Computed values

HISS gives the (110) BaPtPdAl$_{2}$ surface (Cmme) (film thickness 8.9 Å) a density of states within about 0.2 eV of the Fermi level of 0.421 states/eV per atom. revTPSS gives a neutral ruthenium-on-molybdenum antisite defect (site 2 of 2) in NbMo$_{2}$RuN$_{4}$ (P3m1) (32-site supercell) a density of states within about 0.4 eV of the Fermi level of 0.520 states/eV per atom. r2SCAN predicts that a neutral Ti vacancy (13-fold site) in Ti3TaC (C2/m) (30-atom cell) has a density of states within about 0.4 eV of the Fermi level of 0.873 states/eV per atom. r2SCAN+D3(BJ)-ATM predicts that the neutral hydrogen interstitial in Cd$_{6}$SSe$_{4}$Te (Cm) (relative to the pure elements, supercell of 36 atoms) has a formation energy of 1.85 eV. HSE06 gives RaI$_{4}$ (P-1) a computed smallest direct gap of 2.378 eV. r2SCAN+D3(BJ)-ATM+SOC gives the (100) SnHg$_{3}$Se$_{4}$ surface (I-42m) (film thickness 6.3 Å) (remark: doubtful: it includes the strain energy of another functional's geometry) a surface energy of 0.28 J/m2. HSE06 gives the neutral argon interstitial in Sr$_{2}$Rh$_{4}$AgSn$_{3}$ (P-4m2) (30-site supercell) a density of states within about 0.4 eV of the Fermi level of 0.346 states/eV per atom. optB86b-vdW gives silver on the palladium site (site 2 of 3) in Mg$_{2}$Pd$_{3}$Sn$_{2}$ (R3m) (1/12 substitution) a density of states within about 0.4 eV of the Fermi level of 0.380 states/eV per atom. WC gives the (100) Zr$_{2}$PdSe$_{6}$ surface (C2/m) (film thickness 9.9 Å) an ionization energy of 5.07 eV. PBEsol gives Li$_{3}$As (P6$_{3}$/mmc) a lattice constant a of 4.357 Å, a lattice constant c of 7.778 Å, a density of 2.486 g/cm³, a mean distance to the nearest neighbour of 2.545 Å and a shortest distance between two atoms of 2.516 Å. Experimentally, Li3As (P63/mmc) has a = 4.396 Å (Na3As type) and a density of 2.42 g/cm³ (hexagonal, calculated from crystal structure). PBEsol predicts that Y$_{3}$Pt$_{2}$Au$_{3}$ (P31m) has a lattice constant a of 7.240 Å and a lattice constant c of 3.654 Å. PBEsol+DMFT predicts that the (11-20) RbMoTeO$_{6}$ surface (P312) (film thickness 5.3 Å) has a largest lasting moment of a d shell in the paramagnet of 0.288 μB, a largest instantaneous moment of a d shell of 1.606 μB and a mass enhancement of the quasiparticles of 1.460.